With DFT-PBE, we obtain for SiGe (Imm2) a longest distance from Si to its first shell of neighbours of 2.442 Å.
With DFT-PBEsol, we obtain for GeO<sub>4</sub>Te (No. 65) a computed smallest direct gap of 1.626 eV.
With GLLB-SC, we obtain for tetragonal BaO<sub>3</sub>Ti (No. 99) (remark: doubtful) a hole mass (harmonic mean over directions) of 1.533 m_e.
With PBE+rVV10L, we obtain for O<sub>6</sub>Sr<sub>2</sub>TaTi (No. 123) (-3% uniaxial strain parallel to [100]) a density of states within about 0.2 eV of the Fermi level of 0.216 states/eV per atom.
Calculations on Si<sub>5</sub>Sn<sub>3</sub> (No. 215) (-1.2% uniaxial strain parallel to [111]) with DFT-PBEsol yield a lowest optical phonon at the zone centre (negative if imaginary) of 63.59 cm⁻¹.
Calculations on EuFe<sub>6</sub>Sn<sub>6</sub> (No. 63) with PBE+U yield a lattice constant a of 9.058 Å, a lattice constant b of 18.85 Å and a lattice constant c of 5.436 Å.
Calculations on Cu6InAuS4 (R-3) with PET-OMAD-S (machine-learned potential) yield an energy of formation of 0.01 eV per atom.
With DFT (LDA), we obtain for AuCdSb (No. 129) (external pressure of 3 GPa) a computed band gap of 0.00 eV.
With DFT-PBEsol, we obtain for gamma-O<sub>8</sub>P<sub>2</sub>Zn<sub>3</sub> (+2% [010] uniaxial strain, lateral dimensions fixed) a mean electron mass of 0.43 electron masses.
With PET-OMat-S (machine-learned potential), we obtain for CSi<sub>5</sub>Sn<sub>2</sub> (No. 6) a lowest optical phonon at the zone centre (negative if imaginary) of 68.42 cm⁻¹.
Calculations on Al<sub>5</sub>As<sub>6</sub>Ga (No. 25) (biaxially strained by +1.5% in the (001) plane) with PBE+D3(BJ) yield a computed smallest direct gap of 1.237 eV.
With DFT (LDA), we obtain for Mn<sub>2</sub>Zr Laves phase a density of states within about 0.4 eV of the Fermi level of 1.344 states/eV per atom.
With PET-OMat-S (machine-learned potential), we obtain for AgAl<sub>2</sub>Ni<sub>2</sub> (No. 166) a volume of 13.8 Å³ per atom.
Calculations on MoNiCuAl (Pmmm) (-0.5% biaxial strain in the (001) plane) with PET-OMAD-S (machine-learned potential) yield a volume of 12.8 Å³ per atom.
With DFT-r2SCAN, we obtain for LaLuAl2O6 (I-42m) (+3% biaxial strain in the (001) plane, other dimensions held) an energy relative to the unstrained cell of 24.35 meV/atom and a mean in-plane stress, positive in tension of 11.53 GPa.
Calculations on SnC (P63mc) with DFT-r2SCAN yield a volume of 16.1 Å³ per atom.